DFT results

Calculations on Ta2NbGe2 [P4/mbm] with PBEsol yield an incompressibility of 202 GPa. With PET-MAD-S 1.6 (machine-learned potential), we obtain for BaLaZrTiN₅ [I4/mmm] an incompressibility of 141 GPa.